With rMS-RPBEl, we obtain for Sn3Cd2SeTe4 in #160 (remark: doubtful: it includes the strain energy of another functional's geometry) a formation enthalpy of -0.3 eV/atom.
With DFT (PBEsol), we obtain for HgZn2SeTe2 in #156 a formation enthalpy of -0.3 eV/atom.
Calculations on Ag2ZrSe3 in #36 with MACE-MPA-0 (machine-learned potential) yield a formation enthalpy of -0.6 eV/atom.
Calculations on PbGe4 in #166 with r2SCAN meta-GGA yield a formation enthalpy of 0.1 eV/atom.
With DFT (PBEsol), we obtain for Cd2Zn2Hg2S3Se3 in #1 (P1 order with 50% unlike pairs) a formation enthalpy of -0.5 eV/atom.
Calculations on CsKPdSi2 in #187 with HSE06 hybrid DFT yield a formation enthalpy of -0.1 eV/atom.
Calculations on Ca2MgNi4Al3 in #115 with TPSS (remark: doubtful: it includes the strain energy of another functional's geometry) yield a formation enthalpy of -0.3 eV/atom.
In experiments on Y2O3 (Ia-3), the formation enthalpy is -1905.3 kJ/mol (298 K). With DFT-LDA, we obtain for cubic yttrium oxide in #206 (remark: doubtful: it includes the strain energy of another functional's geometry) a formation enthalpy of -3.9 eV/atom.
With optB86b-vdW, we obtain for ScTiFe2 in #123 (remark: doubtful: it includes the strain energy of another functional's geometry) a formation enthalpy of -0.3 eV/atom.
With r2SCAN meta-GGA, we obtain for Rh7Ge in #25 a formation enthalpy of -0.1 eV/atom.
Calculations on SnCd5Se3TeS2 in #8 with r2SCAN meta-GGA (remark: doubtful: it includes the strain energy of another functional's geometry) yield a formation enthalpy of -0.6 eV/atom.
Calculations on Ni4N3 in I4/mmm with SevenNet-l3i5 (machine-learned potential) yield a formation enthalpy of 0.4 eV/atom.
Calculations on InScGe2O7 in #5 (C2 order with 33% unlike pairs) with MACE-MPA-0 (machine-learned potential) yield a formation enthalpy of -2.2 eV/atom.
Calculations on Pt4Ni3 in #146 (spins ferromagnetic) with DFT (PBEsol) yield a formation enthalpy of -0.1 eV/atom.
Calculations on Ti4IrNi3 in R-3m with PET-OMat-S (machine-learned potential) yield a formation enthalpy of -0.5 eV/atom.
Calculations on Zr5Tl in #65 with r²SCAN-L (remark: doubtful: it includes the strain energy of another functional's geometry) yield a formation enthalpy of 0.0 eV/atom.
With PET-OMat-S (machine-learned potential), we obtain for Pt5Au in #65 a formation enthalpy of 0.0 eV/atom.
Calculations on Ni2FeCo in I-4m2 with SOGGA (remark: doubtful: it includes the strain energy of another functional's geometry) yield a formation enthalpy of 0.0 eV/atom.
With r2SCAN meta-GGA, we obtain for Ti4InO3 in #194 a formation enthalpy of -2.0 eV/atom.
Calculations on V6PdPt in Pm-3 with RPA@r²SCAN yield a formation enthalpy of -0.3 eV/atom.
In the lab, HgO (red, Pnma) shows a formation enthalpy of -90.79 kJ/mol (single crystal, 298.15 K). Calculations on zinc-blende mercuric oxide with RPA@r²SCAN (remark: doubtful: it includes the strain energy of another functional's geometry) yield a formation enthalpy of -0.2 eV/atom.
With r²SCAN+D3(BJ)-ATM, we obtain for Sc4SbTe3 in #25 a formation enthalpy of -1.4 eV/atom.
Calculations on SnGe8Si3 in #156 with DFT (PBEsol) yield a formation enthalpy of 0.1 eV/atom.
With HSE06 hybrid DFT, we obtain for Hf2ZrS4Te2 in #164 (remark: doubtful: it includes the strain energy of another functional's geometry) a formation enthalpy of -1.5 eV/atom.